Calculated properties

* NiGeO3 (space group #148): DFT-r2SCAN total magnetic moment per atom 0.00 Bohr magnetons per atom
* Ti3Pb (space group #194): DFT-r2SCAN maximum magnetic moment on an individual atom 1.07 Bohr magnetons, magnetic polarization J 0.00 T, absolute spin polarisation at the Fermi level 0.00 %, energetic preference for ferromagnetism over the lowest-lying alternative ordering -40 meV per magnetic atom
* (10-1)-oriented BiIn2O5 surface (space group #15): DFT-r2SCAN work function Φ 5.69 eV
* BaIrSi (space group #129): DFT-r2SCAN root-mean-square band velocity at E_F 3.67 10⁵ m/s, plasma frequency along the a axis 2.90 eV, plasma frequency ω_p along b 2.90 eV, intraband plasma frequency for c-axis polarisation 3.18 eV
* cubic SrSi2, temperature: 300: Boltzmann equation in r²SCAN mean relative spectral width of the phonon modes at room temperature from Boltzmann transport theory at the r²SCAN level 1.53 %, off-diagonal fraction κ_OD/κ_L at room temperature (BTE, r2SCAN) 4.57 %
* Sc3RuB7 (space group #63): DFT-r2SCAN volume 10.2 A^3/atom
* Nb3C2 (space group #166), spin-orbit: if heavy: phonons alone in r²SCAN, at 300 K resistivity due to electron-phonon scattering at room temperature 17.07 μΩ cm, electron mean free path λ at room temperature (r2SCAN, with any SOC correction) 7.6 nm
* Fe5SiO8 (space group #160): r²SCAN+U enthalpy of formation -1.89 eV per atom
* La6WO12 (space group #148), temperature: 300: DFT-HSE06 HSE06 lattice thermal conductivity κ_lat in the c direction at room temperature from the phonon Boltzmann equation 3.76 W/m-K
* (010)-oriented SrAl2O4 surface (space group #11): DFT-r2SCAN surface energy γ 0.91 J/m²
* Y3U2O10 (space group #12): DFT-HSE06 theoretical bandgap 1.64 eV
* DyHCl2 (space group #194): r²SCAN+rVV10 volume 19.3 A^3/atom
* Sr3CaIr2O9 (space group P-3m1), (01-11) surface: DFT-r2SCAN (remark: perhaps lowered by a distortion) surface energy γ 1.16 J/m²
* K2C2O4 (space group #55): r²SCAN+rVV10 crystal density 2.50 g/cm3, energy above the convex hull of competing phases 33 meV/atom, cohesive energy 5.28 eV per atom
* CaAs2O6 (space group #162): full matrix elements in PBEsol, on HSE06's bands μ_n computed using full matrix elements 86 cm2/V·s
* Na2Sr2Si5O13 (space group P-1), temperature: 300: Boltzmann equation in PET-MAD, on a structure that the potential relaxed and DFT didn't proportion of lattice thermal conductivity due to interband phonon tunnelling at room temperature (Boltzmann transport, machine-learned interatomic potential) 47.00 %, fraction of the scattering of heat-carrying phonons arising from four-phonon (4ph) processes at room temperature in a Boltzmann transport calculation with a machine learning interatomic potential (MLIP) 17.0 %, cutoff MFP giving half of the total lattice thermal conductivity at room temperature by the BTE with a machine-learned force field 2.6 nm, κ_ph(300 K) along a from Boltzmann transport with a machine-learned force field 1.99 W/m-K, lattice thermal conductivity κ_b at room temperature from BTE calculations with an ML potential 0.93 W/m-K, lattice thermal conductivity along [001] at room temperature obtained by solving the BTE with MLIP force constants 1.29 W/m-K
* LiNb3O8 (space group #14): r²SCAN with the gap of HSE06, with independent particles largest principal refractive index in the long-wavelength limit 2.24, Wemple–DiDomenico oscillator energy 7.8 eV
* Ba5Si8O21 (space group Cc), wavelength: 193, thickness: 2000, diameter: 80, bias: 5, gap: HSE06, bands: semilocal: HSE06, with r²SCAN's spin-orbit correction theoretical absorber energy bandgap (E_g) in the photodiode 6.29 eV
* SmAgO2 (space group R-3m): HSEsol volume 17.3 A^3/atom
* CaSnCl4 (space group #12): DFT-HSE06 theoretical minimum direct band gap 4.12 eV, crystal density 2.46 g/cm3, energy above the convex hull of competing phases 28 meV/atom
* AgCdInS3 (space group #8): r²SCAN+rVV10 crystal density 4.86 g/cm3, energy above the convex hull of competing phases 20 meV/atom, cohesive energy 3.34 eV per atom
* LiMnAsO4 (space group Pnma), (101) surface: r²SCAN+U IP 4.95 eV
* SrCu4Si (space group #65): DFT-r2SCAN avg. imaginary dielectric constant from band-to-band transitions (800–2500 nm) 28.8, mean absorption cross section per unit volume of a small sphere in water at wavelengths from 700 to 1350 nm 4.2 μm² per μm³, mean absorption cross section per unit volume of a small sphere in water at wavelengths from 400 to 700 nm 28.3 μm² per μm³
* Li3Pd4Sb (space group #139): Meep, on r²SCAN WGP ER (λ = 365 nm) 19.7 dB, wire-grid transmittance T at λ = 365 nm 63 %
* O3-NaTiO2: r²SCAN, with independent particles film k at 248 nm 0.25, film refractive index at 248 nm 2.58
* (10-11)-oriented ScRh6Ge4 surface (space group #187): DFT-r2SCAN surface energy γ 1.72 J/m²
* LaIn3N4 (space group #8): evGW0 from r²SCAN lowest direct quasiparticle bandgap at the evGW₀ level 1.11 eV
* Ti2Si2O7 (space group #12): r²SCAN+rVV10 G-modulus 75 GPa, Young's modulus 198 GPa
* MgCdGe2As4 (space group #82), temperature: 300: derived from AMSET without the carriers' screening of phonons (r²SCAN's bands fitted to HSE06's, with spin-orbit coupling), and from the phonons' Boltzmann equation (r²SCAN) dimensionless figure of merit at 900 K, optimised over electron concentration, with the phonon thermal conductivity scaled from 300 K 0.369
* LaPdSn (space group #189): r²SCAN, for the best-conducting or the mean polarisation (remark: above a zero of ε1 at 0.42 eV that is too damped to count) lowest plasmon energy (best-conducting or mean polarization) 13.07 eV
* Ba7Bi3O2 (space group #139): r²SCAN+rVV10 total magnetic moment per atom 0.00 Bohr magnetons per atom
* Li3AgS2 (space group Ibam): r²SCAN+rVV10 total magnetic moment per atom 0.00 Bohr magnetons per atom